First-principles data

Formula	Functional	Remark	Result
decomposition of adsorbed Mo(CH<sub>3</sub>)Cl<sub>3</sub> to adsorbed MoCl<sub>3</sub> and adsorbed CH<sub>3</sub> on the Mo(111) surface	r2SCAN+rVV10//rev-vdW-DF2	the same calculation in rev-vdW-DF2 missed its lab check; only an estimate, as no saddle converged; further bonds break past the saddle	E<sub>TS</sub> − E<sub>IS</sub>, with the adsorbed reactant as initial state 0.02 eV
decomposition of surface-bound Al(CH<sub>3</sub>)<sub>3</sub> to surface-bound Al(CH<sub>3</sub>)<sub>2</sub> and CH<sub>3</sub> on aluminum-terminated Al<sub>3</sub>Ta(110)	rev-vdW-DF2	this method missed its lab check; the saddle is mainly another motion than the bond's breaking	E<sub>TS</sub> − E<sub>IS</sub>, with the adsorbed reactant as initial state 0.31 eV; saddle-point energy with respect to the gaseous reactant -0.87 eV
CH<sub>3</sub>CH(CH<sub>3</sub>)NC(CH<sub>3</sub>)NC(CH<sub>3</sub>)CH<sub>3</sub>* dissociation to CH<sub>3</sub>CH(CH<sub>3</sub>)NC(CH<sub>3</sub>)NC(CH<sub>2</sub>)CH<sub>3</sub>* + H* on the NiAl(110) surface exposing both Al and Ni	rev-vdW-DF2	this method missed its lab check	E<sub>TS</sub> − E<sub>IS</sub>, with the adsorbed reactant as initial state 0.76 eV; saddle-point energy with respect to the gaseous reactant -0.93 eV
the reaction Ru(cyclo[C(CHCH3)CHCHCHCH])(EtCp)* → Ru(EtCp)* + cyclo[C(CHCH3)CHCHCHCH]* on Ru(0001)	optB88-vdW//rev-vdW-DF2	the same calculation in rev-vdW-DF2 missed its lab check	E<sub>TS</sub> − E<sub>IS</sub>, with the adsorbed reactant as initial state 0.07 eV